Simulation summary

At the LDA level, the V2SnO6 (11-20) surface [P-31m] (9.7 Å film) shows a work function Φ of 5.68 eV.
According to LDA, the Ir4Co5 (110) surface [I4/mmm] (11.0 Å film) has a work function Φ of 4.93 eV.
According to LDA, the Sr2IrAuIn4 (010) surface [Amm2] (9.0 Å film) has a work function Φ of 3.30 eV.
According to rev-vdW-DF2, the TiAg4 (100) surface [I4/m] (16.1 Å film) has a work function Φ of 4.64 eV.
At the PBEsol level, the ordered Sn0.25Ge0.75 (010) surface [Pmm2] (13.7 Å film, hydrogen-capped) shows a work function Φ of 4.26 eV.
According to HSE06, the β′-TiCu4 (100) surface (5.8 Å film) has a work function Φ of 4.41 eV.
At the HSE06 level, the (10-10) surface of BaIrRh2In4 [R-3m] (5.2 Å film) shows a work function Φ of 3.49 eV.
At the PBEsol level, the Ti3Au4Al (100) surface [I4/mmm] (6.6 Å film) shows a work function Φ of 4.26 eV.
At the HSE06 level, the HfPo (11-20) surface [P63/mmc] (5.6 Å film) shows a work function Φ of 3.60 eV.
At the vdW-DF3-opt2 level, a thin film exposing the (110) face of MgYPdAu (about 12 Å thick) shows a work function Φ of 3.63 eV.
At the HSE06 level, the MgNbOsGa (110) surface [F-43m] (6.6 Å film) shows a work function Φ of 4.12 eV.
According to r2SCAN, the ScHfIrCo (110) surface [F-43m] (4.5 Å film) has a work function Φ of 3.89 eV.
According to HSE06, the (101) surface of Rh5Zn4Si [P4/mmm] (8.7 Å film) has a work function Φ of 3.97 eV.
According to LDA, a sheet of ZrVS2Se2 [P2/m] (1 layer) has a work function Φ of 5.79 eV.
According to HSE03, the Au6Ag2Zn3 (001) surface [C2/m] (10.3 Å film) has a work function Φ of 4.53 eV.
At the PBEsol level, the (001) surface of V2NiSi2 [C2/m] (22.8 Å film) shows a work function Φ of 4.34 eV.
At the r2SCAN level, the (001) surface of Pt6Cu5As [Immm] (5.9 Å film) shows a work function Φ of 5.15 eV.
At the HSE06 level, the dihafnium nitride (001) surface [Pnnm] (6.4 Å film) shows a work function Φ of 3.30 eV.
According to r2SCAN+rVV10, the (010) surface of Ti4Fe2As3 [Amm2] (22.1 Å film) (remark: doubtful) has a work function Φ of 3.90 eV.
At the rev-vdW-DF2 level, the Sc2PdAg (110) surface [Fm-3m] (7.0 Å film) shows a work function Φ of 3.70 eV.
According to BEEF-vdW, the (11-20) surface of CaLa2Ir [R-3m] (6.2 Å film) has a work function Φ of 3.01 eV.
According to r2SCAN, the L21 MgNi2Sb (110) surface (10.8 Å film) has a work function Φ of 4.08 eV.
According to LDA, the Y3Si (010) surface [Pnma] (13.6 Å film) has a work function Φ of 3.08 eV.
According to PBEsol, the CuGe2As3 (010) surface [Imm2] (11.8 Å film) has a work function Φ of 4.70 eV.
At the HSE06 level, the BaPdIn (001) surface [C2/m] (17.1 Å film) shows a work function Φ of 2.25 eV.
According to PBEsol, the (10-10) surface of LaIrSb [P-62m] (12.9 Å film) has a work function Φ of 2.80 eV.
According to HSE06, the TaNbNi (110) surface [Fmmm] (8.4 Å film) has a work function Φ of 4.11 eV.
At the MS0 level, the NbRhNi (100) surface [Amm2] (13.5 Å film) shows a work function Φ of 4.46 eV.
According to SOGGA, the (100) surface of LaRh2Si2N [I4/mmm] (8.0 Å film) has a work function Φ of 3.98 eV.
At the PBEsol level, the MnFe3PtNi3 (110) surface [P4mm] (9.2 Å film) shows a work function Φ of 4.72 eV.
At the r2SCAN level, the HfTiSi (10-10) surface [P-62m] (18.0 Å film) shows a work function Φ of 3.83 eV.
At the r2SCAN level, the Hf4NiSi (101) surface [P4/mcc] (8.0 Å film) shows a work function Φ of 3.63 eV.